Relaxed structures from a DFT study of interstitial O near the interface of Si4O5N2 on Si(001)

They can include metastable forms and reference structures, such as a clean host or a free molecule. Learned potentials proposed many of the starting structures, and made any amorphous part.

A periodic cell (H6N22O55Si154, charge +2), relaxed in r2SCAN:
237
Lattice="11.5491 0 0 0 11.5491 0 -0.5436 -0.5228 28.8671" pbc="T T T"
O 10.904 7.325 0.172
O 0.383 11.347 0.319
O 3.298 11.326 0.349
Si 10.285 11.427 0.475
Si 2.188 3.545 0.606
Si 9.288 3.859 0.58
O 5.141 6.022 0.598
Si 4.57 7.537 0.642
Si 4.946 11.262 0.608
Si 5.202 3.282 0.803
Si 9.454 7.455 0.996
Si 2.266 7.584 1.002
Si 1.834 11.348 1.121
Si 9.547 1.794 1.817
O 5.559 8.082 1.823
Si 5.463 5.235 2.036
Si 1.779 5.517 2.012
Si 9.527 9.586 1.962
Si 5.488 1.465 2.138
Si 1.82 1.837 2.232
Si 9.356 5.531 2.244
Si 5.527 9.662 2.293
Si 1.803 9.405 2.385
Si 7.579 1.719 3.269
Si 11.341 1.859 3.408
Si 7.373 5.606 3.427
Si 11.392 5.551 3.418
Si 7.604 9.659 3.401
Si 3.631 5.543 3.494
Si 11.318 9.465 3.506
Si 3.689 1.722 3.615
Si 3.671 9.558 3.738
Si 7.488 3.651 4.742
Si 7.487 7.613 4.712
Si 7.576 -0.064 4.832
Si 11.352 7.497 4.807
Si 11.357 11.446 4.794
Si 3.689 3.679 4.92
Si 11.368 3.704 4.865
Si 3.691 7.497 4.873
Si 3.638 11.44 5.052
Si 9.401 7.533 6.129
Si 9.469 -0.105 6.2
Si 1.738 3.676 6.236
Si 5.635 3.666 6.217
Si 9.408 3.697 6.165
Si 1.728 7.533 6.181
Si 5.63 7.555 6.185
Si 5.651 11.428 6.228
Si 1.663 -0.114 6.257
Si 9.419 5.628 7.534
Si 1.714 9.47 7.538
Si 9.444 9.474 7.508
Si 1.723 1.779 7.62
Si 5.619 1.768 7.604
Si 9.452 1.794 7.577
Si 1.74 5.624 7.573
Si 5.637 5.623 7.551
Si 5.611 9.48 7.554
Si 3.676 1.752 8.932
Si 7.535 1.756 8.947
Si 3.692 5.632 8.913
Si 7.531 5.631 8.938
Si 11.35 5.631 8.919
Si 3.65 9.492 8.878
Si 7.536 9.484 8.905
Si 11.354 9.482 8.899
Si 11.36 1.775 8.961
Si -0.17 -0.168 10.306
Si 3.662 -0.17 10.291
Si 7.527 -0.166 10.314
Si -0.172 3.697 10.288
Si 3.679 3.683 10.263
Si 7.523 3.688 10.268
Si -0.17 7.58 10.264
Si 3.659 7.588 10.254
Si 7.532 7.576 10.273
Si 9.439 3.648 11.613
Si 1.766 3.66 11.641
Si 5.602 3.692 11.625
Si 9.466 7.603 11.623
Si 5.587 7.652 11.608
Si 1.76 -0.177 11.689
Si 5.574 -0.169 11.665
Si 9.459 -0.164 11.675
Si 1.745 7.557 11.654
Si 9.489 5.615 12.843
Si 5.537 5.694 12.854
Si 5.574 1.763 13.001
Si 9.448 1.756 13.036
Si 1.752 5.59 12.965
Si 1.747 1.75 13.053
Si 1.807 9.453 13.078
Si 5.62 9.51 13.107
Si 9.457 9.486 13.069
Si 7.526 5.779 14.057
Si -0.213 5.444 14.273
Si 3.689 5.668 14.318
Si -0.19 1.706 14.438
Si 7.492 1.725 14.376
Si 3.684 1.799 14.42
Si -0.148 9.416 14.408
Si 3.715 9.441 14.526
Si 7.564 9.608 14.513
Si 7.332 3.857 15.285
Si -0.116 7.37 15.557
Si 7.547 7.545 15.616
Si 3.612 3.783 15.731
Si -0.181 -0.236 15.806
Si 3.75 -0.113 15.793
Si -0.262 3.603 15.839
Si 3.738 7.464 15.888
Si 7.627 -0.027 16.032
Si 9.062 3.858 16.775
Si 5.616 4.425 16.795
Si 9.508 7.081 16.834
H 1.744 1.711 16.935
Si 1.692 6.821 16.942
Si 1.766 0.211 16.99
Si 5.788 6.778 16.962
Si 1.717 4.339 17.076
Si 5.591 -0.081 17.297
N 9.313 5.42 17.441
Si 9.67 -0.057 17.474
O 8.279 2.754 17.773
O 5.384 10.056 18.163
O 6.008 3.91 18.333
O 1.395 7.639 18.345
N 5.651 1.286 18.421
O 9.442 10.207 18.432
O 10.195 1.124 18.507
O 6.309 6.907 18.51
N 9.82 7.615 18.473
Si 6.879 2.564 18.607
O 2.009 3.756 18.588
Si 9.739 5.976 18.995
Si 1.843 0.036 19.324
O 3.58 8.433 19.408
Si 9.376 8.939 19.448
O 11.155 5.36 19.491
Si 4.439 9.826 19.497
N 3.55 -0.213 19.583
Si 4.545 1.215 19.789
Si 2.073 7.891 19.78
N 0.983 1.511 19.874
Si 7.148 7.014 19.901
Si 10.801 1.401 20.011
Si 1.921 2.97 20.02
N 7.784 8.624 20.006
O 7.383 2.289 20.105
N 8.503 5.885 20.146
N 0.972 10.341 20.125
N 3.474 2.418 20.531
O 1.689 6.591 20.697
O 1.536 9.131 20.701
O 7.543 -0.342 20.779
O 10.114 2.628 20.836
O 10.28 9.147 20.821
O 5.396 9.652 20.786
Si 0.473 5.479 20.87
H 6.148 6.777 20.943
O 10.404 0.163 20.968
O 1.243 4.043 21.071
Si 6.999 9.708 21.059
Si 7.05 1.142 21.231
N 5.367 1.086 21.343
Si -0.294 10.383 21.275
Si 9.022 5.621 21.76
N 10.774 5.821 22.044
H 2.902 0.451 22.088
Si 3.875 1.547 22.062
Si 9.252 2.673 22.247
O 8.601 4.151 22.287
O 8.013 1.627 22.432
O 8.125 6.702 22.567
O 7.305 9.261 22.599
O 0.336 10.544 22.762
Si 7.234 7.811 23.322
O 5.647 7.415 23.37
O 10.209 2.401 23.519
O 3.945 2.028 23.62
Si 10.978 6.152 23.731
H 1.253 4.691 23.787
O 10.815 7.74 24.069
Si 0.955 10.957 24.226
H 7.081 4.389 24.337
N 0.875 5.455 24.332
O 3.225 8.101 24.331
O 2.488 -0.048 24.371
O 9.66 5.537 24.476
Si 4.701 7.513 24.68
O 0.08 0.627 24.822
Si 3.568 1.047 24.902
N 7.839 7.752 24.928
Si 10.449 1.709 24.959
N 0.867 9.505 25.123
N 7.114 4.958 25.172
Si 8.391 6.089 25.322
Si 10.897 8.767 25.328
O 4.895 0.274 25.426
O 4.594 6.031 25.374
O 9.781 9.934 25.405
Si 2.191 8.53 25.527
O 9.155 0.944 25.571
N 5.374 8.618 25.821
O 10.853 2.879 25.989
Si 1.355 5.578 25.982
Si 7.054 8.832 26.035
N 7.261 10.554 26.022
O 3.025 1.979 26.112
Si 5.734 5.155 26.158
O 1.801 7.111 26.22
Si 8.887 11.032 26.212
O 2.486 4.505 26.43
Si 5.924 -0.078 26.642
O 2.954 9.407 26.644
O 10.858 7.947 26.721
N 5.102 3.679 26.789
Si 3.407 3.3 26.995
N 0.014 5.294 27.036
N 8.867 6.158 26.955
Si 4.443 9.107 27.159
O 6.486 1.295 27.301
Si -0.417 3.663 27.358
O 6.283 6.036 27.425
Si 10.453 6.543 27.429
O 7.445 8.388 27.56
O 9.232 11.035 27.812
Si 6.091 2.758 27.904
Si 7.616 6.801 27.942
N 5.092 10.542 27.882
O 0.728 2.832 28.145
O 4.352 7.902 28.22
O 7.456 3.44 28.449
O 9.942 3.662 28.43
H 1.201 7.326 28.52
N 3.195 2.974 28.721

A periodic cell (H6N22O55Si154), relaxed in r2SCAN:
237
Lattice="11.5491 0 0 0 11.5491 0 -0.5436 -0.5228 28.8671" pbc="T T T"
O 10.909 7.322 0.169
O 0.393 11.343 0.289
O 3.302 11.317 0.314
Si 10.298 11.418 0.481
Si 2.194 3.547 0.62
Si 9.297 3.85 0.588
O 5.144 6.022 0.584
Si 4.567 7.533 0.643
Si 4.945 11.248 0.616
Si 5.207 3.283 0.818
Si 9.462 7.453 1.008
Si 2.268 7.584 1.009
Si 1.843 11.344 1.109
Si 9.558 1.785 1.805
O 5.559 8.072 1.82
Si 5.466 5.236 2.031
Si 1.784 5.514 2.001
Si 9.544 9.586 1.957
Si 5.486 1.454 2.125
Si 1.832 1.824 2.212
Si 9.361 5.523 2.239
Si 5.531 9.66 2.278
Si 1.813 9.418 2.372
Si 7.581 1.715 3.258
Si 11.352 1.853 3.402
Si 7.376 5.608 3.423
Si 11.399 5.552 3.419
Si 7.61 9.652 3.388
Si 3.638 5.552 3.493
Si 11.334 9.453 3.506
Si 3.692 1.721 3.614
Si 3.685 9.56 3.731
Si 7.492 3.645 4.73
Si 7.491 7.611 4.706
Si 7.579 -0.068 4.818
Si 11.353 7.494 4.803
Si 11.363 11.444 4.778
Si 3.695 3.679 4.905
Si 11.376 3.696 4.851
Si 3.693 7.506 4.864
Si 3.639 11.445 5.041
Si 9.406 7.526 6.129
Si 9.476 -0.111 6.188
Si 1.744 3.675 6.23
Si 5.639 3.665 6.211
Si 9.413 3.693 6.157
Si 1.732 7.529 6.179
Si 5.632 7.552 6.181
Si 1.668 11.43 6.249
Si 5.653 11.423 6.219
Si 5.647 5.62 7.547
Si 9.419 5.623 7.533
Si 1.709 9.469 7.53
Si 5.613 9.477 7.549
Si 9.445 9.471 7.504
Si 1.725 1.775 7.611
Si 5.624 1.763 7.594
Si 9.454 1.787 7.568
Si 1.744 5.622 7.57
Si 3.679 1.749 8.924
Si 7.538 1.754 8.943
Si 3.696 5.627 8.91
Si 7.535 5.624 8.941
Si 11.355 5.624 8.919
Si 3.647 9.49 8.871
Si 7.539 9.481 8.904
Si 11.358 9.477 8.899
Si 11.365 1.773 8.957
Si -0.172 -0.17 10.308
Si 3.662 -0.175 10.285
Si 7.528 -0.17 10.316
Si -0.172 3.691 10.292
Si 3.686 3.676 10.263
Si 7.527 3.68 10.273
Si -0.171 7.577 10.267
Si 3.662 7.587 10.252
Si 7.536 7.574 10.277
Si 9.442 3.644 11.618
Si 1.771 3.654 11.638
Si 5.605 3.686 11.627
Si 5.587 7.649 11.606
Si 9.469 7.596 11.627
Si 1.765 -0.181 11.686
Si 5.572 -0.172 11.662
Si 9.46 -0.166 11.682
Si 1.748 7.549 11.652
Si 9.49 5.61 12.853
Si 5.547 5.692 12.857
Si 5.576 1.755 13.004
Si 9.448 1.756 13.047
Si 1.755 5.581 12.97
Si 1.748 1.746 13.057
Si 1.807 9.449 13.077
Si 5.622 9.507 13.11
Si 9.458 9.481 13.076
Si 7.527 5.776 14.057
Si -0.209 5.439 14.272
Si 3.696 5.661 14.313
Si -0.186 1.704 14.438
Si 7.489 1.724 14.376
Si 3.688 1.796 14.418
Si -0.142 9.412 14.406
Si 3.716 9.435 14.523
Si 7.565 9.603 14.514
Si 7.341 3.856 15.293
Si -0.117 7.367 15.559
Si 7.55 7.541 15.623
Si 3.615 3.781 15.736
Si -0.182 -0.239 15.809
Si 3.753 -0.118 15.793
Si -0.265 3.598 15.848
Si 3.739 7.455 15.887
Si 7.628 -0.029 16.035
Si 9.069 3.857 16.77
Si 5.618 4.419 16.794
Si 9.51 7.081 16.828
Si 1.695 6.813 16.933
Si 1.769 0.207 16.983
H 1.755 1.708 16.95
Si 5.789 6.77 16.958
Si 1.717 4.334 17.068
Si 5.595 -0.085 17.289
N 9.316 5.42 17.446
Si 9.668 -0.06 17.465
O 8.286 2.754 17.784
O 5.388 10.056 18.171
O 6.007 3.906 18.341
O 1.4 7.628 18.347
N 5.655 1.281 18.425
O 9.444 10.21 18.442
O 10.198 1.117 18.511
O 6.303 6.903 18.516
N 9.826 7.614 18.477
Si 6.883 2.564 18.604
O 2.009 3.759 18.592
Si 9.744 5.975 18.99
Si 1.845 0.033 19.312
O 3.584 8.432 19.419
Si 9.38 8.937 19.445
O 11.158 5.357 19.497
Si 4.442 9.826 19.497
N 3.551 -0.216 19.59
Si 4.548 1.212 19.785
Si 2.075 7.887 19.777
N 0.986 1.508 19.878
Si 7.152 7.01 19.896
Si 10.803 1.397 20.008
Si 1.922 2.968 20.016
N 7.787 8.621 20.007
O 7.382 2.289 20.108
N 8.509 5.884 20.147
N 0.972 10.339 20.12
N 3.477 2.416 20.532
O 1.693 6.59 20.704
O 1.533 9.127 20.698
O 7.546 -0.345 20.784
O 10.117 2.623 20.839
O 10.28 9.146 20.825
O 5.399 9.65 20.79
Si 0.477 5.476 20.871
H 6.16 6.774 20.947
O 10.409 0.163 20.975
O 1.248 4.039 21.076
Si 7.001 9.704 21.058
Si 7.05 1.141 21.229
N 5.367 1.082 21.344
Si -0.289 10.38 21.272
Si 9.027 5.62 21.758
N 10.778 5.817 22.046
H 2.902 0.448 22.088
Si 3.875 1.543 22.059
Si 9.254 2.67 22.247
O 8.606 4.149 22.287
O 8.013 1.626 22.433
O 8.131 6.699 22.568
O 7.308 9.257 22.598
O 0.346 10.54 22.759
Si 7.239 7.808 23.323
O 5.653 7.41 23.369
O 10.207 2.399 23.522
O 3.946 2.026 23.616
Si 10.981 6.149 23.733
H 1.241 4.674 23.792
O 10.821 7.738 24.065
Si 0.962 10.954 24.224
H 7.091 4.386 24.337
N 0.879 5.452 24.329
O 3.232 8.092 24.325
O 2.493 -0.048 24.37
O 9.662 5.537 24.474
Si 4.709 7.507 24.682
O 0.085 0.624 24.812
Si 3.575 1.048 24.906
N 7.844 7.751 24.926
Si 10.454 1.706 24.963
N 0.874 9.5 25.117
N 7.12 4.957 25.17
Si 8.395 6.088 25.327
Si 10.903 8.765 25.328
O 4.903 0.272 25.419
O 4.603 6.024 25.37
O 9.788 9.933 25.402
Si 2.199 8.524 25.523
O 9.163 0.937 25.573
N 5.378 8.613 25.818
O 10.868 2.876 25.987
Si 1.361 5.57 25.983
Si 7.058 8.83 26.036
N 7.265 10.552 26.015
O 3.032 1.981 26.109
Si 5.74 5.148 26.164
O 1.806 7.106 26.209
Si 8.891 11.025 26.22
O 2.494 4.5 26.419
Si 5.926 -0.081 26.647
O 2.964 9.404 26.631
O 10.866 7.94 26.715
N 5.109 3.674 26.79
Si 3.413 3.299 27.009
N 0.018 5.29 27.03
N 8.874 6.159 26.954
Si 4.449 9.103 27.163
O 6.486 1.295 27.296
Si -0.407 3.656 27.365
O 6.294 6.038 27.417
Si 10.46 6.538 27.433
O 7.452 8.386 27.556
O 9.232 11.023 27.812
Si 6.094 2.755 27.92
N 5.1 10.536 27.876
Si 7.625 6.799 27.952
O 0.742 2.832 28.142
O 4.353 7.887 28.207
O 7.468 3.433 28.442
O 9.943 3.658 28.418
H 1.211 7.317 28.521
N 3.201 2.977 28.721

A periodic cell (H6N22O55Si154, charge -1, net moment 1 μB), relaxed in r2SCAN:
237
Lattice="11.5491 0 0 0 11.5491 0 -0.5436 -0.5228 28.8671" pbc="T T T"
O 10.926 7.345 0.146
O 3.31 11.335 0.316
O 0.403 11.363 0.299
Si 10.308 11.425 0.49
Si 2.2 3.577 0.637
Si 9.313 3.865 0.565
O 5.146 6.043 0.583
Si 4.577 7.558 0.634
Si 4.955 11.267 0.605
Si 5.202 3.301 0.822
Si 9.483 7.474 0.99
Si 2.278 7.607 1.004
Si 1.854 11.367 1.113
Si 9.569 1.803 1.799
O 5.566 8.092 1.817
Si 5.475 5.256 2.027
Si 1.798 5.543 2.011
Si 9.559 9.597 1.961
Si 5.491 1.47 2.124
Si 1.844 1.845 2.22
Si 9.389 5.541 2.218
Si 5.542 9.681 2.272
Si 1.825 9.439 2.372
Si 7.59 1.734 3.253
Si 11.359 1.87 3.402
Si 7.397 5.623 3.406
Si 11.411 5.574 3.421
Si 7.62 9.668 3.385
Si 3.653 5.575 3.498
Si 11.347 9.471 3.51
Si 3.702 1.736 3.621
Si 3.698 9.58 3.73
Si 7.501 3.664 4.725
Si 7.501 7.624 4.699
Si 7.586 -0.05 4.815
Si 11.369 -0.087 4.781
Si 11.362 7.513 4.806
Si 3.703 3.698 4.908
Si 11.383 3.714 4.851
Si 3.702 7.527 4.867
Si 3.646 -0.088 5.046
Si 9.412 7.546 6.128
Si 5.661 -0.109 6.222
Si 9.48 -0.093 6.191
Si 1.749 3.692 6.232
Si 5.649 3.684 6.211
Si 9.418 3.711 6.157
Si 1.739 7.546 6.183
Si 5.643 7.569 6.18
Si 1.673 -0.102 6.253
Si 5.651 5.639 7.548
Si 9.425 5.642 7.531
Si 1.711 9.485 7.535
Si 9.447 9.489 7.507
Si 1.727 1.793 7.615
Si 5.63 1.781 7.597
Si 9.456 1.806 7.572
Si 1.747 5.639 7.572
Si 5.619 9.492 7.551
Si 3.682 1.765 8.927
Si 3.698 5.643 8.911
Si 7.541 5.648 8.939
Si 11.356 5.64 8.923
Si 3.65 9.503 8.872
Si 7.542 9.498 8.909
Si 11.358 9.493 8.904
Si 7.541 1.774 8.952
Si 11.366 1.79 8.963
Si -0.175 -0.155 10.316
Si 3.66 -0.162 10.287
Si 7.528 -0.155 10.323
Si -0.175 3.709 10.299
Si 3.683 3.694 10.264
Si 7.53 3.71 10.273
Si -0.174 7.593 10.273
Si 3.661 7.601 10.256
Si 7.538 7.591 10.283
Si 1.768 3.672 11.644
Si 5.605 3.716 11.62
Si 9.438 3.666 11.628
Si 9.468 7.613 11.639
Si 5.586 7.662 11.608
Si 1.762 -0.168 11.693
Si 5.567 -0.16 11.664
Si 9.457 -0.152 11.693
Si 1.745 7.562 11.658
Si 9.488 5.63 12.871
Si 5.531 5.711 12.87
Si 5.581 1.783 12.982
Si 1.746 5.598 12.981
Si 1.741 1.762 13.06
Si 9.433 1.773 13.054
Si 1.799 9.46 13.086
Si 5.618 9.514 13.114
Si 9.457 9.495 13.094
Si 7.514 5.776 14.063
Si -0.21 5.464 14.297
Si 3.676 5.696 14.336
Si -0.201 1.721 14.438
Si 7.468 1.713 14.383
Si 3.702 1.836 14.392
Si -0.142 9.425 14.43
Si 3.711 9.441 14.528
Si 7.554 9.607 14.524
Si 7.323 3.847 15.289
Si -0.124 7.383 15.602
Si 7.522 7.537 15.625
Si 3.789 -0.084 15.741
Si 3.593 3.807 15.739
Si -0.176 -0.213 15.816
Si -0.274 3.61 15.859
Si 3.696 7.479 15.934
Si 7.614 -0.039 16.058
H 1.786 1.868 16.668
Si 9.047 3.828 16.772
Si 5.603 4.42 16.79
Si 9.473 7.056 16.825
Si 1.814 0.381 16.855
Si 5.758 6.774 16.965
Si 1.655 6.854 17.046
Si 1.702 4.373 17.1
Si 5.558 -0.11 17.32
N 9.275 5.392 17.436
Si 9.666 -0.088 17.481
O 8.262 2.726 17.783
O 5.249 10.038 18.185
O 5.99 3.893 18.328
N 5.628 1.268 18.439
O 9.345 10.143 18.356
O 6.256 6.893 18.525
O 1.342 7.609 18.465
N 9.773 7.577 18.458
O 10.166 1.051 18.554
Si 6.859 2.548 18.612
O 2.014 3.802 18.614
Si 9.7 5.949 18.986
Si 1.817 0.133 19.148
Si 9.365 8.917 19.429
O 11.091 5.292 19.503
N 0.779 10.407 19.517
N 3.481 -0.166 19.608
O 3.384 8.538 19.628
Si 4.328 9.857 19.559
Si 4.509 1.23 19.802
N 0.985 1.543 19.819
Si 7.12 7.013 19.899
Si 1.897 2.976 20.024
Si 1.903 7.883 19.974
N 7.754 8.618 19.989
Si 10.833 1.24 20.061
O 7.339 2.299 20.126
N 8.463 5.87 20.144
N 3.469 2.465 20.544
O 1.723 6.39 20.668
O 10.284 9.08 20.748
O 7.522 -0.335 20.771
O 5.371 9.684 20.789
O 10.084 2.448 20.879
Si 0.438 5.404 20.868
O 10.613 -0.052 20.963
H 6.131 6.783 20.953
Si 6.979 9.709 21.034
O 1.156 3.952 21.117
O 1.194 8.781 21.083
Si 0.054 10.089 21.068
Si 7.013 1.138 21.238
N 5.33 1.081 21.357
Si 9.002 5.591 21.746
N 10.747 5.794 22.038
H 2.843 0.53 22.115
Si 3.849 1.589 22.07
Si 9.227 2.614 22.258
O 8.602 4.109 22.254
O 7.957 1.607 22.464
O 8.111 6.662 22.581
O 7.289 9.248 22.576
O 0.625 10.595 22.599
Si 7.235 7.804 23.303
O 5.651 7.397 23.367
O 3.957 2.07 23.632
O 10.162 2.406 23.553
H 1.278 4.73 23.745
Si 10.968 6.151 23.709
O 10.795 7.739 24.044
Si 1.034 10.949 24.104
N 0.872 5.463 24.312
O 3.244 8.096 24.312
O 2.55 -0.044 24.4
H 7.095 4.386 24.352
O 9.665 5.533 24.482
O 0.104 0.587 24.713
Si 4.715 7.516 24.678
Si 3.601 1.075 24.91
Si 10.505 1.679 24.947
N 7.839 7.762 24.913
N 0.886 9.506 25.049
N 7.123 4.966 25.179
Si 8.398 6.104 25.314
Si 10.921 8.777 25.289
O 4.946 0.326 25.422
O 4.608 6.042 25.389
O 9.792 9.929 25.403
Si 2.198 8.534 25.493
O 9.225 0.942 25.626
N 5.383 8.636 25.806
O 10.98 2.84 25.965
Si 1.362 5.582 25.959
Si 7.064 8.85 26.02
N 7.283 10.572 26.017
O 3.048 1.991 26.129
Si 5.748 5.164 26.172
O 1.817 7.114 26.194
Si 8.916 11.024 26.227
O 2.494 4.511 26.413
Si 5.95 -0.056 26.648
O 2.957 9.408 26.617
O 10.895 7.95 26.685
N 5.114 3.692 26.801
N 8.881 6.187 26.942
Si 3.416 3.317 27.011
N 0.019 5.295 27.011
Si 4.446 9.126 27.144
O 6.512 1.311 27.324
Si -0.391 3.655 27.335
O 6.303 6.053 27.427
Si 10.473 6.557 27.406
O 7.453 8.406 27.545
O 9.235 10.995 27.827
Si 6.092 2.77 27.929
Si 7.636 6.824 27.94
N 5.1 10.558 27.865
O 0.728 2.859 28.183
O 4.362 7.918 28.204
O 9.905 3.635 28.329
O 7.442 3.469 28.482
H 1.22 7.334 28.515
N 3.199 3.005 28.727

A periodic cell (H6N22O55Si154), relaxed in r2SCAN:
237
Lattice="11.5491 0 0 0 11.5491 0 -0.5436 -0.5228 28.8671" pbc="T T T"
O 10.925 7.361 0.134
O 3.307 11.332 0.33
O 0.396 11.358 0.312
Si 10.299 11.427 0.483
Si 2.209 3.577 0.615
Si 9.315 3.877 0.573
O 5.152 6.045 0.587
Si 4.577 7.559 0.629
Si 4.955 11.269 0.598
Si 5.219 3.31 0.808
Si 9.481 7.472 0.972
Si 2.275 7.605 0.997
Si 1.848 11.363 1.115
Si 9.562 1.805 1.802
O 5.558 8.095 1.821
Si 5.475 5.26 2.029
Si 1.792 5.54 2.007
Si 9.545 9.592 1.959
Si 5.49 1.478 2.119
Si 1.836 1.85 2.215
Si 9.376 5.551 2.227
Si 5.533 9.68 2.278
Si 1.815 9.428 2.377
Si 7.584 1.733 3.253
Si 11.352 1.869 3.399
Si 7.389 5.627 3.415
Si 11.402 5.569 3.418
Si 7.612 9.668 3.389
Si 3.644 5.568 3.492
Si 11.331 9.469 3.508
Si 3.696 1.735 3.61
Si 3.684 9.574 3.732
Si 7.491 3.664 4.727
Si 7.489 7.626 4.708
Si 7.577 -0.051 4.818
Si 11.351 7.507 4.81
Si 11.358 11.458 4.785
Si 3.692 3.693 4.907
Si 11.371 3.712 4.855
Si 3.691 7.517 4.869
Si 3.636 -0.092 5.043
Si 9.398 7.543 6.134
Si 5.649 -0.111 6.219
Si 9.467 -0.095 6.194
Si 1.739 3.685 6.229
Si 5.635 3.678 6.208
Si 9.406 3.707 6.159
Si 1.728 7.54 6.183
Si 5.629 7.565 6.183
Si 1.663 -0.106 6.251
Si 5.634 5.631 7.547
Si 9.409 5.634 7.538
Si 1.703 9.478 7.535
Si 9.434 9.486 7.51
Si 1.714 1.786 7.614
Si 5.614 1.776 7.597
Si 9.443 1.802 7.576
Si 1.734 5.629 7.573
Si 5.605 9.491 7.55
Si 3.667 1.755 8.926
Si 3.685 5.635 8.911
Si 7.517 5.637 8.943
Si 11.343 5.635 8.922
Si 3.639 9.496 8.873
Si 7.522 9.495 8.909
Si 11.346 9.489 8.902
Si 7.521 1.767 8.952
Si 11.353 1.783 8.961
Si -0.187 -0.162 10.312
Si 3.643 -0.17 10.288
Si 7.511 -0.157 10.325
Si -0.188 3.7 10.296
Si 3.667 3.682 10.262
Si 7.506 3.694 10.281
Si -0.184 7.585 10.269
Si 3.649 7.592 10.254
Si 7.519 7.585 10.277
Si 1.754 3.668 11.642
Si 5.576 3.695 11.636
Si 9.421 3.654 11.622
Si 9.449 7.603 11.626
Si 5.57 7.653 11.613
Si 1.744 -0.177 11.695
Si 5.544 -0.171 11.67
Si 9.443 -0.161 11.686
Si 1.734 7.559 11.655
Si 9.475 5.62 12.854
Si 5.508 5.698 12.868
Si 5.543 1.757 13.011
Si 9.422 1.761 13.048
Si 1.741 5.594 12.973
Si 1.729 1.755 13.054
Si 1.79 9.45 13.088
Si 5.598 9.509 13.116
Si 9.439 9.482 13.076
Si 7.502 5.763 14.056
Si -0.223 5.452 14.28
Si 3.662 5.693 14.343
Si -0.21 1.72 14.432
Si 7.456 1.692 14.384
Si 3.647 1.827 14.441
Si -0.17 9.397 14.413
Si 3.693 9.438 14.545
Si 7.542 9.597 14.517
Si 7.296 3.83 15.269
Si -0.124 7.359 15.587
Si 7.502 7.528 15.607
Si -0.187 -0.235 15.775
Si 3.756 -0.109 15.795
Si -0.264 3.613 15.844
Si 3.578 3.816 15.758
Si 3.684 7.471 15.941
Si 7.602 -0.056 16.053
Si 9.039 3.814 16.745
Si 5.605 4.422 16.8
Si 9.458 7.041 16.802
Si 1.75 0.251 16.933
H 1.678 1.748 16.878
Si 5.749 6.78 16.971
Si 1.688 4.393 17.129
Si 1.632 6.916 17.091
Si 5.561 -0.111 17.347
N 9.232 5.379 17.396
Si 9.675 -0.093 17.476
O 8.279 2.706 17.752
O 5.285 10.033 18.2
O 6.026 3.901 18.325
O 9.425 10.119 18.334
N 5.653 1.286 18.432
N 9.752 7.549 18.43
O 1.294 7.84 18.372
O 10.206 1.044 18.529
O 6.254 6.907 18.52
Si 6.889 2.549 18.609
O 1.996 3.695 18.575
Si 9.656 5.921 18.962
Si 1.846 -0.021 19.29
Si 9.386 8.893 19.416
O 11.027 5.227 19.455
N 3.55 -0.135 19.591
Si 4.358 9.866 19.584
O 3.361 8.606 19.684
N 1.09 10.099 19.718
Si 4.537 1.266 19.804
N 1.026 1.445 19.866
Si 7.115 7.031 19.9
Si 1.896 2.943 20.029
Si 1.735 8.255 19.952
N 7.769 8.632 19.968
Si 10.86 1.175 20.058
O 7.39 2.302 20.112
N 8.436 5.867 20.134
O 1.587 6.559 20.441
N 3.478 2.472 20.557
O 10.324 8.999 20.719
O 7.557 -0.323 20.766
Si 0.441 5.483 20.77
O 5.409 9.7 20.805
O 10.633 -0.166 20.865
O 10.128 2.374 20.888
O 1.182 4.024 21.035
H 6.121 6.829 20.954
Si 7.016 9.721 21.034
Si 7.051 1.151 21.236
Si 0.07 10.015 21.173
N 5.369 1.122 21.349
O 1.143 8.675 21.451
Si 9.024 5.592 21.728
N 10.76 5.831 21.993
H 2.908 0.504 22.12
Si 3.882 1.594 22.076
O 8.666 4.096 22.229
Si 9.276 2.598 22.261
O 7.988 1.612 22.467
O 8.111 6.639 22.577
O 7.343 9.245 22.567
O 0.537 10.72 22.665
Si 7.255 7.802 23.294
O 5.665 7.425 23.356
O 3.978 2.076 23.637
O 10.207 2.372 23.554
H 1.563 5.187 23.638
Si 10.985 6.192 23.666
O 10.761 7.781 23.999
Si 1.024 10.983 24.163
H 7.112 4.385 24.331
N 0.877 5.507 24.311
O 3.248 8.092 24.318
O 2.552 -0.027 24.413
O 9.705 5.553 24.47
Si 4.725 7.521 24.666
O 0.127 0.607 24.852
Si 3.609 1.085 24.914
N 7.85 7.758 24.907
Si 10.499 1.687 24.979
N 0.892 9.506 25.055
N 7.149 4.959 25.163
Si 8.423 6.102 25.293
Si 10.918 8.786 25.263
O 4.949 0.328 25.43
O 4.63 6.035 25.358
O 9.796 9.942 25.398
Si 2.207 8.54 25.499
O 9.198 0.949 25.618
N 5.391 8.63 25.808
O 10.897 2.873 25.996
Si 1.373 5.607 25.957
Si 7.073 8.844 26.013
N 7.283 10.566 26.018
O 3.057 2.004 26.131
Si 5.767 5.163 26.147
O 1.857 7.127 26.234
Si 8.913 11.029 26.219
O 2.509 4.535 26.414
Si 5.956 -0.058 26.648
O 2.97 9.43 26.612
O 10.895 7.947 26.654
N 5.129 3.695 26.79
N 8.888 6.176 26.931
Si 3.427 3.334 26.997
N 0.029 5.311 27.002
Si 4.453 9.127 27.138
O 6.519 1.305 27.331
Si -0.39 3.681 27.347
O 6.306 6.05 27.413
Si 10.475 6.566 27.389
O 7.465 8.401 27.54
O 9.235 11.005 27.824
Si 6.112 2.775 27.911
Si 7.641 6.816 27.92
N 5.107 10.557 27.871
O 0.75 2.866 28.154
O 4.361 7.925 28.208
O 7.476 3.463 28.45
O 9.963 3.689 28.416
H 1.212 7.342 28.514
N 3.214 3.015 28.723
